Computed values

compound & space group & functional & result \\
\hline
monoclinic CoSe3Y4 & P2/c & r²SCAN & energy offset ΔE to the next same-spin valence band 0.00 eV \\
monoclinic Mg4Pd2Sn5 & P2/m & r²SCAN & reflectance at 450 nm 75 %; reflectance at 550 nm 79 %; reflectance at 633 nm 79 %; reflectance at 650 nm 79 % \\
KAuBr2 & R-3m & r2SCAN+rVV10 & per-atom electron population of the occupied K(3p) states 6.0; occupied K 3p band center relative to the valence band maximum -12.26 eV; per-atom electron population of the occupied Au(5d) states 9.7; occupied Au 5d band center relative to the valence band maximum -1.38 eV; per-atom electron population of the occupied Br(4p) states 5.6; occupied Br 4p band center relative to the valence band maximum -1.80 eV \\
orthorhombic Pt2Rh2Ru & Immm & r²SCAN & average interband contribution to Im(ε) in the 800–2500 nm range 107 \\
monoclinic CH3NH3AsO2·H2O & P2_1 & r2SCAN+rVV10 & convex hull distance ΔE_hull 66 meV per atom; cohesive energy (E_coh) 3.76 eV per atom; density 2.03 g/cm^3 \\
C16H10I2O2 & C2/c & r2SCAN+rVV10 shifted to the HSE06 gap & zero-frequency electronic refractive index 1.89; optical dielectric constant 3.55; n at 589 nm 1.96; long-wavelength refractive-index anisotropy 0.098; birefringence at a wavelength of 589 nm 0.120; reciprocal dispersive power 16 \\
triclinic La3O12Y5 & P1 & r²SCAN & bulk elastic modulus 134 GPa \\
tetragonal Au2La2Y & P4/mbm & r²SCAN & mean La Bader volume 24.4 Å^3; mean Y Bader volume 25.7 Å^3; mean Au Bader volume 33.3 Å^3 \\
hexagonal BaIn9Rh2 & P6/mmm & r²SCAN & width of the hyperbolic frequency range 0.00 eV; average interband contribution to Im(ε) in the 800–2500 nm range 42 \\
monoclinic PSc3Se2 & C2/m & r²SCAN & volume-normalized absorption cross section of a small nanosphere in water (400–700 nm) 14 μm²/μm³; volume-normalized absorption cross section of a small nanosphere in water (700–1350 nm) 18 μm²/μm³ \\
BaInTaO5 & C2/c & r²SCAN & conduction-band density-of-states effective mass 0.49 mₑ; Nc at 300 K 8.5e+18 cm⁻³; energy distance from the lowest conduction band to the next 0.99 eV; hole effective mass mh* 3.7 mₑ; hole density-of-states effective mass 6.0 mₑ; 300 K effective density of valence-band states NV 3.6e+20 cm⁻³ \\
Au4Zn2Sn3 & C2/m & r²SCAN & per-atom electron population of the occupied Sn(5p) states 2.7; occupied Sn 5p band centre relative to EF -3.40 eV \\
orthorhombic B5O12Yb3 & Pmna & r2SCAN shifted to the HSE06 gap & zero-frequency electronic refractive index 1.78; optical dielectric constant 3.15; n at 589 nm 1.79; long-wavelength refractive-index anisotropy 0.057; birefringence at a wavelength of 589 nm 0.063; reciprocal dispersive power 57 \\
orthorhombic LaSc2Te4 & Cmcm & r2SCAN+rVV10 & reflectance at 450 nm 39 %; reflectance at 550 nm 35 %; reflectance at 633 nm 31 %; reflectance at 650 nm 30 % \\
monoclinic Br8Ga2Ge & C2/m & r2SCAN+rVV10 & mean atomic volume 31.7 Å³/atom \\
monoclinic F8Pu2Ti & C2/m & r2SCAN+U & minimum Ti–F interatomic distance 1.98 angstrom; minimum Pu–F interatomic distance 2.28 angstrom \\
monoclinic LiMn2Na3O6 & C2/m & r2SCAN+U & conduction-band density-of-states effective mass 5.1 mₑ; Nc at 300 K 2.9e+20 cm⁻³; spacing of the two lowest conduction bands in the spin channel of the CBM 0.22 eV; hole effective mass mh* 4.6 mₑ; hole density-of-states effective mass 7.9 mₑ; 300 K effective density of valence-band states NV 5.6e+20 cm⁻³ \\
triclinic BRh3Sb & P-1 & r²SCAN & ε″ (interband, 0.5 eV) 48; ε″ (interband, 0.75 eV) 50; ε″ (interband, 1 eV) 43; ε″ (interband, 1.25 eV) 31; ε″ (interband, 1.5 eV) 29; ε″ (interband, 2 eV) 21 \\
Tl2LaCeSe4 & P2/m & r2SCAN+rVV10 & convex hull distance ΔE_hull 0.0 meV per atom; cohesive energy (E_coh) 4.62 eV per atom; density 6.65 g/cm^3 \\
CsTl2ZnF5 & I4/mcm & r²SCAN & in-plane (ab) electron effective mass 0.62 mₑ; electron effective mass along [001] 0.36 mₑ \\
NaTi2SbO6 & P4mm & r2SCAN shifted to the HSE06 gap & direct-transition absorption onset at α = 1 × 10⁴ cm⁻¹ 4.32 eV; computed optical absorption onset relative to Eg 1.16 eV; direct-transition absorption onset at α = 10 × 10⁴ cm⁻¹ 4.63 eV; α_dir(589 nm) 0.00 per μm; ideal PCE at 0.5 μm absorber thickness (direct transitions only) 0.0 % \\
orthorhombic Ag2Au7Cu2 & Imm2 & r²SCAN & average interband contribution to Im(ε) in the 800–2500 nm range 32 \\
RbTlBr4 & Pnna & r2SCAN+rVV10 & mean net atomic charge of Rb from Bader analysis 0.85 e; mean net atomic charge of Tl from Bader analysis 1.09 e; mean net atomic charge of Br from Bader analysis -0.49 e \\
monoclinic CoGe4Ni3 & Pm & r²SCAN & plasma energy ħω_p 3.88 eV; √⟨v_F²⟩ 5.02 ×10⁵ m/s; ρ0λ product 17.5 ×10⁻¹⁶ Ω m²; lowest Drude plasma frequency 2.71 eV; Drude plasma energy (maximum over directions) 4.58 eV; product of resistivity and electron mean free path along the most favourable axis 14.0 ×10⁻¹⁶ Ω m² \\
Lu2MgWO6 & P1 & r2SCAN+U & minimum Mg–O interatomic distance 1.97 angstrom; minimum W–O interatomic distance 1.99 angstrom; minimum Lu–O interatomic distance 2.18 angstrom \\
tetragonal Cr4IrV5 & P4/mmm & r²SCAN & reflectance at 450 nm 59 %; reflectance at 550 nm 57 %; reflectance at 633 nm 56 %; reflectance at 650 nm 56 % \\
monoclinic Ac3Ga2MnO9 & C2/m & r2SCAN+U & mean atomic volume 12.4 Å³/atom \\
tetragonal B4Co2Rh2Y & P4_2mc & r²SCAN & total magnetic moment per atom 0.00 μB/atom \\
orthorhombic AlNbTa6 & Cmmm & r²SCAN & Re(ε) at 633 nm -7.3; optical dielectric constant (imaginary part, 633 nm) 22 \\
orthorhombic Cu3Ga4Zr2 & Cmce & r²SCAN & minimum Cu–Ga interatomic distance 2.42 angstrom; minimum Zr–Cu interatomic distance 2.90 angstrom \\
monoclinic Cu2P3Sc2 & C2/m & r²SCAN & elastic stiffness constant C11 205 GPa; elastic stiffness constant C12 48.3 GPa; elastic stiffness constant C13 69.9 GPa; elastic stiffness constant C22 210 GPa; elastic stiffness constant C23 75.8 GPa; elastic stiffness constant C33 196 GPa \\
tetragonal CoCs2I5 & I4mm & r2SCAN+U+rVV10 shifted to the HSE06 gap & refractive index at 589 nm (E ⊥ c) 1.80; refractive index n in the crystallographic c direction at λ = 589 nm 1.82 \\